Simulation summary

a-SiO2 with an OH site density of 4.1 sites/nm², dimethylbis(methylcyclopentadienyl)hafnium adsorbed, lateral cell area 1.45 nm², under 10 Pa of gas / transition-state theory on optB88-vdW//r2SCAN+rVV10 (remark: not checked against measurements; one patch of a glass that a learned potential made; the slab has a lower form) / log10 of the equilibrium fractional coverage by the intact molecule, ignoring reactions (250 °C) -1.9
amorphous Si3N4 with 4.3 NH2 and 4.3 NH per nm², carrying the product of N-H* + Mo(NtBu)2(NMe2)2 → N-Mo(NtBu)2(NMe2)* + HNMe2, H2 adsorbed, 2.33 nm² supercell / r2SCAN+rVV10 (remark: not checked against measurements; one patch of a glass that a learned potential made; the slab has a lower form) / molecular adsorption energy (negative if bound) -0.09 eV
trimolybdenum silicide (Pm-3n), Si-site Ni / RPBE (remark: not checked against measurements) / formation energy relative to that of Ni's most stable site (extreme Mo-rich limit, where a native defect costs no energy) 0.00 eV / formation energy relative to that of Ni's most stable site (extreme Si-rich limit, where a native defect costs no energy) 1.16 eV / formation energy relative to that of Ni's most stable site (chemical potentials midway between their two extremes) 0.00 eV
amorphous InGaZnO4 with a low mass density of 4.75 g cm⁻³, O atom (bonded to 2 In and 1 Zn; 2.89 Å from the defect) at interstitial H (charge -1; as H on metal; nearest metals Ga at 1.7 Å, Zn at 1.7 Å, Zn at 3.4 Å, In at 3.6 Å and Zn at 3.6 Å) / DFT-r2SCAN (remark: such values missed their lab check; a learned potential made the glass; usually not the lowest form at this charge) / quadrupole coupling C_Q of ¹⁷O 3.66 MHz / field-gradient asymmetry η 0.39
Mo(NtBu)2(NMe2)2 adsorbed on Ru(0001), with a quarter layer of O in hcp hollows (2×2), molecular adsorbate, areal density 0.57 nm⁻² / r2SCAN+rVV10 / net Bader charge on the adsorbate 0.14 e / work function change on adsorption -1.52 eV
molybdenum (Im-3m), freestanding 0.63-nm-thick (100)-oriented thin film, thickness 4 ML, temperature 300 K, current direction [011] / DFT-r2SCAN (remark: not checked against measurements; magnetic here, unlike the bulk, perhaps spuriously; functionals differ widely on its moments) / ballistic conductance per width 9.03 G₀/nm / ballistic conductance per cross-sectional area 1.11 ×10¹⁵ S/m² / ratio to the bulk's ballistic conductance per area 0.964 / ratio to the bulk's conductivity (at the same constant relaxation time) 0.544 / share of the ballistic conductance in the majority spin channel 39 %
amorphous HfO2 on amorphous InGa3Zn2O8, In atom (bonded to 3 O at 2.11 to 2.24 Å and 1 Zn at 2.76 Å; 1.6 Å from the defect's centre; 1.4 Å into the amorphous InGa3Zn2O8 from the interface) at an O vacancy (charge 0; 2.5 Å into the amorphous InGa3Zn2O8 from the interface) in a stack / DFT-HSE06 (remark: one small model of the interface) / intrinsic-atomic-orbital (IAO) charge of In (ground state) 0.63 e
reaction Co(Cp)* → Co(cyclo[CCHCHCHCH])* + H* on Co/Si-terminated CoSi(100) / rev-vdW-DF2 (remark: this method missed its lab check) / activation barrier from the adsorbed reactant 0.87 eV
gallium mononitride, Ga-site vacancy, μ_tot(q = 0) = 3 μB, μ_tot(q = -1) = 2 μB / HSE06 + one-dimensional multiphonon theory (remark: the spin is unsure; the carrier changes its orbital on the way; from an extrapolated curve; other routes probably dominate; such values missed their lab check badly, and real capture can be far faster) / direct multiphonon capture cross-section at 300 K (electron capture at charge 0) 1.3e-22 cm² / direct multiphonon capture cross-section at 150 K (electron capture at charge 0) 1.7e-23 cm² / direct multiphonon capture cross-section at 450 K (electron capture at charge 0) 8.7e-22 cm² / direct multiphonon capture coefficient at 300 K (electron capture at charge 0) 3.4e-15 cm³/s / activation energy of the capture cross-section near 300 K (electron capture at charge 0) 0.11 eV / direct multiphonon capture cross-section at 300 K (hole capture at charge -1) 7.1e-19 cm²
aqueous conversion of [Ni(CHO2)(H2O)5]⁺ (octahedral, triplet, ligand bound by 1 carboxyl O) to [Ni(CHO2)(H2O)4]⁺ (octahedral, triplet, ligand bound by 2 carboxyl O), balanced by liquid water; ligand, in any protonation state: formate / PBE0-D3(BJ)/SMD//B3LYP-D4 with no outer waters (remark: not checked against measurements) / standard Gibbs energy change at 25 °C 12.1 kJ/mol
the gas-phase reaction RuCpEt(CO)2 + SiH4 → RuCpH(CO)2 + SiH3Et / transition-state theory on ωB97M(2)//ωB97M-V (remark: not checked against measurements; the program warned about an electronic state; oxidative addition wasn't searched) / log10 of the rate per molecule in s⁻¹ under 100 Pa of the co-reactant (200 °C) -32.4 / log10 of the rate per molecule in s⁻¹ under 100 Pa of the co-reactant (300 °C) -26.3 / log10 of the rate per molecule in s⁻¹ under 100 Pa of the co-reactant (400 °C) -22.0
zinc-blende boron monophosphide (F-43m), B-site Ga, neutral, defect concentration 1 × 10²⁰ cm⁻³ / r2SCAN + T-matrix and Boltzmann transport (remark: this method missed its lab check) / reduction of the lattice thermal conductivity at 300 K 65 % / added thermal resistivity at 300 K 3.9 m K/kW
polar orthorhombic (Pca21) ZrO2 with Ge on 12.5% of the cation sites, with the dopants clustered on neighbouring sites, stress-free, Zr28Ge4O64 cell / DFT-HSE06 (remark: not checked against measurements) / computed band gap (counting any defect levels) 5.4 eV
F-terminated amorphous HfO2 (6.7 F nm⁻²), aniline adsorbed, lateral cell area 1.19 nm², under 10 Pa of gas / transition-state theory on HSE06-D3(BJ)//r2SCAN+rVV10 (remark: not checked against measurements; includes a rearrangement of the surface; one patch of a glass that a learned potential made; the slab has a lower form) / log10 of the equilibrium fractional coverage by the intact molecule, ignoring reactions (250 °C) 0.0
RuSi (Pm-3m), F on Si's site / PBEsol + defect scattering theory (remark: not checked against measurements; may not be converged with the cell's size) / residual resistivity in the dilute limit 14.4 μΩ cm per at.%
germanium (Fd-3m), [110] compression with full transverse and shear relaxation / RPBE / true compressive stress (at 12% compressive strain) 15.5 GPa / true compressive stress (at 13% compressive strain) 16.4 GPa / true compressive stress (at 14% compressive strain) 16.7 GPa / true compressive stress (at 15% compressive strain) 16.4 GPa / true compressive stress (at 16% compressive strain) 15.1 GPa
formation of BH* and hfac* from BHOC(CF3)(CHC(CF3)(O))* on the (211) facet of Ir, hfac: hexafluoroacetylacetonate / rev-vdW-DF2 (remark: not checked against measurements) / reaction energy (each species adsorbed separately) -0.32 eV
gas-phase negative ion formation via e⁻ + TiOBr2 → TiOBr⁻ + Br / PBE0-D3(BJ)//ωB97X-D3(BJ) (remark: not checked against measurements) / thermochemical threshold energy at 0 K 2.22 eV
zircon (ZrSiO4), Si-site Al / DFT-HSE06 (remark: not checked against measurements) / emission width at 300 K (electron capture at charge 0) 0.76 eV
gas-phase dissociative ionization e⁻ + ZrCl(OEt) → ZrCl⁺ + OEt + 2 e⁻ / ωB97M-V//ωB97X-D3(BJ) (remark: not checked against measurements; a ground state's spin is unsure; a structure keeps a stray imaginary mode) / thermochemical threshold energy at 0 K 11.68 eV
PtAl (P213), free-standing [111] nanowire (d = 1.46 nm), longitudinal transport at 300 K, one 98-atom Al49Pt49 unit per period / PBEsol on rescaled r2SCAN geometries (remark: not checked against measurements; the k-mesh may miscount a channel) / ballistic conductance 6.73 G₀ / ballistic conductance per cross-sectional area 0.311 ×10¹⁵ S/m² / ratio to the bulk's ballistic conductance per area 1.49 / ratio to the bulk's conductivity (at the same constant relaxation time) 0.788
gas-phase reaction Ti(OiPr)4 + H2S → Ti(OiPr)3(SH) + iPrOH / ωB97M-V//PBE0-D3(BJ) (remark: not checked against measurements; the saddle lies below the separated products; the barrier from the reactants' complex may be much higher) / activation enthalpy at 298 K (one step, from separated reactants) 31.6 kJ/mol / Gibbs energy of activation at 298 K and 1 bar (one step, from separated reactants) 81 kJ/mol / Gibbs energy of activation at 500 K and 1 bar (one step, from separated reactants) 115 kJ/mol / Gibbs energy of activation at 700 K and 1 bar (one step, from separated reactants) 148 kJ/mol
α-aluminum(III) oxide, F–H defect pair (F(O)–H(i)), charge 0, C1 symmetry, local vibrational mode: the highest of 3 / DFT-r2SCAN / share of the mode's kinetic energy (on the defect's H) 0.97 / angle of the motion from the c axis (for the defect's H) 41 degrees
aluminium nitride, Ti–H defect pair (Ti(Al)–H(i)), global-minimum configuration found for each charge state / DFT-r2SCAN (remark: not checked against measurements) / lowest principal value of the elastic dipole (positive if it expands the crystal) (charge -1, Fermi level at the valence band top) 4.8 eV / middle principal value of the elastic dipole (positive if it expands the crystal) (charge -1, Fermi level at the valence band top) 14.6 eV / highest principal value of the elastic dipole (positive if it expands the crystal) (charge -1, Fermi level at the valence band top) 14.7 eV
transition state of the gas-phase ligand exchange Pt(acac)2 + Al(CH3)3 → Pt(acac)(CH3) + Al(acac)(CH3)2, singlet path; acac: acetylacetonate / ωB97X-D3(BJ) / Pt-O distance (breaking bond) 2.03 Å / Pt-O Mayer bond order (breaking bond) 0.51 / Al-C distance (breaking bond) 2.73 Å / Al-C Mayer bond order (breaking bond) 0.20 / Pt-C distance (forming bond) 2.04 Å / Pt-C Mayer bond order (forming bond) 0.93
reaction in which H2O2 oxidizes the Si-Si bond of the silicon model cluster Si(SiH3)(OH)2-SiH3 in water, with 3 extra water molecules treated explicitly, 1 mol L⁻¹ etchant, oxidation via a multistep mechanism / ωB97M-V/SMD//B3LYP-D4 (remark: this method missed its lab check) / Gibbs energy of the reactant complex relative to the separated reactants (25 °C) 20.6 kJ/mol / Gibbs energy of the first intermediate relative to the separated reactants (adduct, 25 °C) 73.6 kJ/mol / Gibbs energy of the second transition state relative to the separated reactants (H transfer, 25 °C) 81.9 kJ/mol / Gibbs energy of the second intermediate relative to the separated reactants (adduct, 25 °C) 45.9 kJ/mol / Gibbs energy of the third transition state relative to the separated reactants (Si-O forms, Si-Si breaks, O-O breaks and 3 H transfers, 25 °C) 86.6 kJ/mol / Gibbs energy of the product complex relative to the separated reactants (25 °C) -533.6 kJ/mol
gaseous BH3(PH3), name: trihydrido(phosphine)boron / ωB97M-V//ωB97X-D3(BJ) (remark: the ion is at best metastable) / P 3p share of the extra electron's orbital in the fragmented anion 68 % / B 2p share of the extra electron's orbital in the fragmented anion 16 % / H 1s share of the extra electron's orbital in the fragmented anion 12 % / root-mean-square radius of the extra electron's orbital in the fragmented anion 2.1 Å
amorphous In-Ga-Zn oxide (In:Ga:Zn = 2:1:1), O atom (bonded to 2 In and 1 Ga; 3.18 Å from the defect) at an O vacancy holding one H (charge -1; as H on metal; the missing O was bonded to 1 In, 1 Ga and 1 Zn; nearest metals In at 2.2 Å, In at 2.6 Å, Ga at 3.3 Å, Zn at 3.6 Å and Ga at 3.8 Å) / DFT-r2SCAN (remark: such values missed their lab check; a learned potential made the glass; it may ionize in a larger cell; metals trap two of the electrons, and in HSE06 such forms are almost never as stable as charge +1; includes a lasting rearrangement of the glass) / quadrupole coupling C_Q of ¹⁷O 4.59 MHz / field-gradient asymmetry η 0.60
the gas-phase dissociation RuBr(CO)4⁻ → RuBr(CO)3⁻ + CO / ωB97M-V//ωB97X-D3(BJ) (remark: not checked against measurements) / dissociation energy at 0 K 1.00 eV
Ta2Be (I4/mcm), r2SCAN structure / LAK / mean Fermi velocity 4.51 ×10⁵ m/s
GaN:Ge (P6₃mc) with [Ge] = 6.1×10²⁰ cm⁻³ (1.39% of N sites), non-SOC calculation, ordered array of neutral impurities, host at its undoped r2SCAN lattice constants / TASK on r2SCAN geometries (remark: not checked against measurements) / share of the conduction band edge on Ge 0.5 % / spin splitting of the conduction band edge (minority minus majority) 0.008 eV
W monomer at an A step (square microfacet) on Pt(111) / transition-state theory on RPBE with PBEsol's prefactor (remark: the same calculation in r2SCAN+rVV10 missed its lab check on barriers; the adatom is metastable, as it's lower once it enters or rearranges the surface) / rate per path of hopping on the terrace (25 °C) 4.4e+09 s⁻¹ / rate per path of hopping on the terrace (100 °C) 1.7e+10 s⁻¹ / rate per path of hopping on the terrace (250 °C) 8.3e+10 s⁻¹ / rate per path of hopping on the terrace (400 °C) 2e+11 s⁻¹